4H-SiC, N–vacancy complex (NC–VSi), 4H polytype, charge -1, spin 1, on the hexagonal site of C and the quasi-cubic site of Si, about Cs symmetry, nucleus: C with 3 Si at 1.82 to 1.84 Å, with the most spin, mean of 2 alike
functional: HSE06 hybrid DFT
¹³C Fermi contact term a: 60.1 MHz
dipolar ¹³C hyperfine coupling constant T (A∥ = a_iso + 2T): 24.1 MHz
atomic spin population (Voronoi partitioning): 0.554 electrons
Ns↑ − Ns↓ in the atom's PAW sphere: 0.026 electrons
spin-up minus spin-down p occupation in the atom's PAW sphere: 0.277 electrons